First-principles data

## InGaAsSb (Cm), (010) surface, 6.5 Å film
GGA-PBEsol results
electron affinity (EA): 4.7 eV

## scandium(III) telluride (Sc2Te3) (P21/m), (010) surface, 8.1 Å film
WC results
electron affinity (EA): 4.4 eV

## beryllium hydride (BeH2) (I-42d), (110) surface, 8.3 Å film
GGA-PBEsol results
electron affinity (EA): 3.9 eV

## TiZrS2Se2 (P2/m), 2D form, 1 layer
HSE06+D3(BJ) results
remark: doubtful: this k-mesh is coarse for a metal
electron affinity (EA): 5.4 eV

## Cd4ZnO5 (R3m), (11-20) surface, 5.2 Å film
HISS results
electron affinity (EA): 4.1 eV

## (001) perovskite calcium ruthenium trioxide surface, 5.3 Å film
HSEsol results
remark: doubtful
electron affinity (EA): 3.9 eV

## Bi2SSe2 (Pnma), (010) surface, 8.1 Å film
HSE12 results
electron affinity (EA): 3.7 eV

## (010) Al2Ga2NP3 surface (Cm), 7.3 Å film
WC results
electron affinity (EA): 4.0 eV

## (010) Zn2Cd3S3Te2 surface (Cm), 8.3 Å film
HISS results
electron affinity (EA): 3.5 eV

## Rb2MgCdF6 (Fm-3m), (110) surface, 11.9 Å film
HSE results
electron affinity (EA): 3.3 eV

## sodium carbide (NaC) (Immm), (010) surface, 13.5 Å film
HSE12 results
electron affinity (EA): 1.5 eV

## (001) SnNa4Se4 surface (P-421c), 14.5 Å film
GGA-PBEsol results
electron affinity (EA): 4.0 eV